H abstraction from (CH3)2NNH2* to give CH3N(CH2)NH2* and H* on Mo(110) bearing 1.7 PhEt per nm², 1.75 nm² cell, PhEt: ethylbenzene
functional: optB88-vdW//rev-vdW-DF2
remark: the same calculation in rev-vdW-DF2 missed its lab check on clean surfaces' barriers; the search may have missed a lower arrangement of the layer; the clean surface's cell may differ in width
energy of the transition state less that on the clean surface, both relative to the gas: 0.28 eV

hydroxylated (-111) surface of monoclinic HfO2 with 2.3 terminal OH/nm² and 2.3 bridging OH/nm², band of the bend of OH bonded to two Hf (mixed with the bend of CH bonded to two C and Ru; the 2nd highest in wavenumber of 4 such; one mode per cell) at the reacting site after the step O-H* + RuCp2 → O-Ru(C5H5)* + CpH, lateral cell size 1.3 nm²
functional: r2SCAN+rVV10
remark: such values missed their lab check in r2SCAN+rVV10; the product may have lower forms
harmonic wavenumber: 904 cm-1
harmonic wavenumber with D in place of H: 659 cm-1

H-saturated Si(100)-2×1 (two H per dimer, one on each Si), band of the bend of CH bonded to two C and Ru (mixed with the C-C stretch of CH bonded to two C and Ru; the 3rd highest in wavenumber of 5 such; 3 modes per cell) at the reacting site after the step Si-H* + Ru(EtCp)(dmpd) → Si-Ru(EtCp)* + Hdmpd (dmpd = 2,4-dimethylpentadienyl), lateral cell size 1.2 nm²
functional: PBEsol
remark: not checked against measurements; the product may have lower forms; rough, from few k-points
infrared intensity (per cell, summed over both in-plane directions): 44 km/mol

AlN(10-10) with coadsorbed OH and H, one on each first-layer Al and N atom, respectively, F atom (bonded to W; one of 5 alike) of intact adsorbed WF6, coverage 1.08 × 10¹⁴ cm⁻²
functional: HSE06 ΔSCF on r2SCAN+rVV10 geometries
remark: its lab check passed, but had no case like this; the surface is metastable, as it has a lower form; partly dissociated, with a bond stretched by over 18%; at best metastable, as a reacted form is lower; a bond of the surface opens
core-level F 1s binding energy (from the vacuum level of the adsorbate-free surface, calibrated to one measured line): 690.43 eV